We ran r2SCAN+U+rVV10 on ZnMnIn<sub>2</sub>Br<sub>6</sub> (zinc manganese indium bromide) (space group P1, #1) and found that its electron effective mass at 4° from [01−1] is 0.77 m₀, its electron effective mass at 11° from the normal to the bc plane is 1.5 m₀ and its electron effective mass at 11° from [011] is 2.1 m₀.
We ran r2SCAN meta-GGA on intermetallic Hf<sub>3</sub>Rh<sub>2</sub>Pd (space group P4/mmm, #123) and found that its reflectance at 450 nm is 26 %, its reflectance at 550 nm is 48 %, its reflectance at 633 nm is 56 % and its reflectance at 650 nm is 59 %.
We ran r2SCAN meta-GGA on intermetallic Ag<sub>5</sub>Ga (space group C2/m, #12) and found that its closest Ag–Ag contact distance is 2.84 Å and its minimum Ag–Ga interatomic distance is 2.88 Å.
When Mg2Rh12P7 (space group P-6) is calculated with r2SCAN meta-GGA, the imaginary part of the interband dielectric function at 3 eV is 16 and the imaginary part of the interband dielectric function at 5 eV is 8.4.
When K<sub>3</sub>TlNp<sub>2</sub>S<sub>6</sub> (potassium thallium neptunium sulfide) (space group C2/m, #12) is calculated with r2SCAN+rVV10, the Bader partial charge averaged over K sites is 0.81 e, the Bader partial charge averaged over Tl sites is 0.54 e, the Bader partial charge averaged over Np sites is 2.03 e and the Bader partial charge averaged over S sites is -1.17 e.
When NaYMgWO<sub>6</sub> (space group P2<sub>1</sub>, #4) is calculated with HSE06 hybrid DFT, the calculated lowest direct bandgap is 5.13 eV, the calculated SOC-corrected band gap is 5.00 eV and the calculated minimum direct band gap with spin-orbit coupling is 5.05 eV.
We ran r2SCAN+rVV10 on USe₂O₇ (space group #2) and found that its number of 6d electrons per uranium atom in filled states is 1.7, its VBM-referenced center of mass of the occupied U 6d partial DOS is -3.36 eV, its number of 5f electrons per uranium atom in filled states is 2.6, its VBM-referenced center of mass of the occupied U 5f partial DOS is -1.68 eV, its number of 4p electrons per selenium atom in filled states is 2.1 and its VBM-referenced center of mass of the occupied Se 4p partial DOS is -4.78 eV.
When intermetallic Mg<sub>5</sub>MnAu<sub>6</sub> (space group Immm, #71) is calculated with r2SCAN meta-GGA, the Bader partial charge averaged over Mg sites is 1.62 e, the Bader partial charge averaged over Mn sites is 0.95 e and the Bader partial charge averaged over Au sites is -1.51 e.
We ran r2SCAN+U on TlPbCeBr6 (space group P-31c) and found that its number of 6s electrons per thallium atom in filled states is 2.0, its VBM-referenced center of mass of the occupied Tl 6s partial DOS is -4.13 eV, its number of 6p electrons per thallium atom in filled states is 0.7, its number of 6s electrons per lead atom in filled states is 2.0, its VBM-referenced center of mass of the occupied Pb 6s partial DOS is -7.08 eV and its number of 6p electrons per lead atom in filled states is 1.3.
We ran r2SCAN+U on CsPuF<sub>4</sub> (cesium plutonium fluoride) (space group Pnma, #62) and found that its saturation magnetisation μ_0M_s is 0.55 T.
We ran r2SCAN meta-GGA on Sc2IrPd3Ge4 (space group P-4m2) and found that its number of 3d electrons per scandium atom in filled states is 1.8, its occupied Sc 3d band center relative to the Fermi level is -1.93 eV, its number of 4d electrons per palladium atom in filled states is 9.2, its occupied Pd 4d band center relative to the Fermi level is -3.96 eV, its number of 5d electrons per iridium atom in filled states is 8.1 and its occupied Ir 5d band center relative to the Fermi level is -3.24 eV.
When W3Mo4 (space group I4/mmm) is calculated with r2SCAN meta-GGA, the cell volume per atom is 15.8 Å^3/atom.